{"formula": "Th diffusion along the coincidence interface of Ir(111) with TiN(001)", "case": "matched at 16:11 surface cells, rotated by 4.3°, TiN strained by 3.6% and 0.3%", "xc": "RPBE", "remark": "the same calculation in r2SCAN missed its lab check; an idealized interface", "activation energy for migration of the Th–vacancy pair on Ir sites along [1̄01] [eV]": 2.83, "activation energy for migration of the Th–vacancy pair on Ir sites along [12̄1] [eV]": 2.83}
{"formula": "Th diffusion along the Σ9 (221)[1-10] symmetric tilt grain boundary in fcc Ir", "xc": "r²SCAN", "remark": "this method missed its lab check", "activation energy for migration of the Th–vacancy pair on Ir sites along [11̄0] [eV]": 3.29, "activation energy for migration of the Th–vacancy pair on Ir sites along [114̄] [eV]": 4.53}